First-principles data

Crystal; Symmetry; Functional; Result
Y3Mg3Cu2Au; P-62m; r²SCAN; "principal EFG component Vzz at the Au site 6.48 ×10²¹ V/m²; asymmetry parameter η of the Au EFG tensor 0.00"
LaMgPt2Ge2; P-3m1; r²SCAN; "principal EFG component Vzz at the Pt site 16.4 ×10²¹ V/m²; asymmetry parameter η of the Pt EFG tensor 0.00"
Y2Ni3IrP4; P-4m2; r²SCAN; "principal EFG component Vzz at the Ir site -15.4 ×10²¹ V/m²; asymmetry parameter η of the Ir EFG tensor 0.00; Ir quadrupolar coupling magnitude 303 MHz; position of the highest-frequency peak in the iridium NQR spectrum 151 MHz"
Rb6AuI2Br3; C2/m; r2SCAN+rVV10; "principal EFG component Vzz at the Au site 1.70 ×10²¹ V/m²; asymmetry parameter η of the Au EFG tensor 0.69; Au quadrupolar coupling magnitude 22.5 MHz; position of the highest-frequency peak in the gold NQR spectrum 12.1 MHz"
Rh4IrPt4; I4/mmm; r²SCAN; "principal EFG component Vzz at the Ir site 0.75 ×10²¹ V/m²; asymmetry parameter η of the Ir EFG tensor 0.00; Ir quadrupolar coupling magnitude 14.9 MHz; position of the highest-frequency peak in the iridium NQR spectrum 7.43 MHz"
Sr3IrN3; P63/m; r²SCAN; "principal EFG component Vzz at the Ir site -3.86 ×10²¹ V/m²; asymmetry parameter η of the Ir EFG tensor 0.04"
Ba5Pt2Au2; Cmce; r²SCAN; "principal EFG component Vzz at the Pt site -15.7 ×10²¹ V/m²; asymmetry parameter η of the Pt EFG tensor 0.32; principal EFG component Vzz at the Au site -7.52 ×10²¹ V/m²; asymmetry parameter η of the Au EFG tensor 0.27; Au quadrupolar coupling magnitude 99.4 MHz; position of the highest-frequency peak in the gold NQR spectrum 50.3 MHz"
NiPt2; Immm; r²SCAN; "principal EFG component Vzz at the Pt site -1.22 ×10²¹ V/m²; asymmetry parameter η of the Pt EFG tensor 0.83"
TaPt5Zn4; P4/mmm; r²SCAN; "principal EFG component Vzz at the Ta site 1.94 ×10²¹ V/m²; Ta quadrupolar coupling magnitude 148 MHz; position of the highest-frequency peak in the tantalum NQR spectrum 31.8 MHz"
Ir2CuGa2; P4/mbm; r²SCAN; "principal EFG component Vzz at the Ir site -13.7 ×10²¹ V/m²; asymmetry parameter η of the Ir EFG tensor 0.84; Ir quadrupolar coupling magnitude 271 MHz; position of the highest-frequency peak in the iridium NQR spectrum 150 MHz"
Fe2NiIr; I4/mmm; r²SCAN; "principal EFG component Vzz at the Ni site -0.10 ×10²¹ V/m²; Ni quadrupolar coupling magnitude 0.391 MHz; position of the highest-frequency peak in the nickel NQR spectrum 0.196 MHz"
Y6PtSb2; P-62m; r2SCAN+rVV10; "principal EFG component Vzz at the Pt site 28.2 ×10²¹ V/m²; asymmetry parameter η of the Pt EFG tensor 0.00"
Ba8InSn2; C2/m; r²SCAN; "principal EFG component Vzz at the In site 3.39 ×10²¹ V/m²; asymmetry parameter η of the In EFG tensor 0.42; In quadrupolar coupling magnitude 63.2 MHz; position of the highest-frequency peak in the indium NQR spectrum 10.4 MHz; principal EFG component Vzz at the Sn site -3.96 ×10²¹ V/m²; asymmetry parameter η of the Sn EFG tensor 0.60"
Ti2PtCu2AuZn2; P-4m2; r²SCAN; "principal EFG component Vzz at the Au site -0.71 ×10²¹ V/m²; asymmetry parameter η of the Au EFG tensor 0.00; Au quadrupolar coupling magnitude 9.46 MHz; position of the highest-frequency peak in the gold NQR spectrum 4.73 MHz"
La2ZrCu; Cmmm; r²SCAN; "principal EFG component Vzz at the Zr site 2.33 ×10²¹ V/m²; asymmetry parameter η of the Zr EFG tensor 0.59; Zr quadrupolar coupling magnitude 9.94 MHz; position of the highest-frequency peak in the zirconium NQR spectrum 2.81 MHz; principal EFG component Vzz at the Cu site 3.51 ×10²¹ V/m²; asymmetry parameter η of the Cu EFG tensor 0.45"
Ca5AgAu2; I4/mcm; r²SCAN; "principal EFG component Vzz at the Au site -9.63 ×10²¹ V/m²; asymmetry parameter η of the Au EFG tensor 0.25; Au quadrupolar coupling magnitude 127 MHz; position of the highest-frequency peak in the gold NQR spectrum 64.3 MHz"
HgSnTeO6; P-31c; r²SCAN; "principal EFG component Vzz at the Hg site -1.75 ×10²¹ V/m²; asymmetry parameter η of the Hg EFG tensor 0.00; Hg quadrupolar coupling magnitude 16.3 MHz; position of the highest-frequency peak in the mercury NQR spectrum 8.17 MHz"
Zr5IrZn4; P4/mmm; r²SCAN; "principal EFG component Vzz at the Ir site -18.2 ×10²¹ V/m²; asymmetry parameter η of the Ir EFG tensor 0.00; Ir quadrupolar coupling magnitude 359 MHz; position of the highest-frequency peak in the iridium NQR spectrum 180 MHz"
La3Zn2; I4/mmm; r²SCAN; "principal EFG component Vzz at the Zn site -0.21 ×10²¹ V/m²; Zn quadrupolar coupling magnitude 0.615 MHz; position of the highest-frequency peak in the zinc NQR spectrum 0.185 MHz"
Ca5Au2; C2/c; r²SCAN; "principal EFG component Vzz at the Au site 9.85 ×10²¹ V/m²; asymmetry parameter η of the Au EFG tensor 0.56; Au quadrupolar coupling magnitude 130 MHz; position of the highest-frequency peak in the gold NQR spectrum 68.5 MHz"
PtAuTeO6; C2/c; r²SCAN; "principal EFG component Vzz at the Au site -12.6 ×10²¹ V/m²; asymmetry parameter η of the Au EFG tensor 0.47; Au quadrupolar coupling magnitude 167 MHz; position of the highest-frequency peak in the gold NQR spectrum 86.6 MHz"
Ca2LaPt; Pnma; r²SCAN; principal EFG component Vzz at the La site -6.33 ×10²¹ V/m²
CaHfNbIr2; I-4m2; r²SCAN; principal EFG component Vzz at the Hf site 27.3 ×10²¹ V/m²
SrLaAuTe3; Pnma; r2SCAN+rVV10; principal EFG component Vzz at the La site 1.96 ×10²¹ V/m²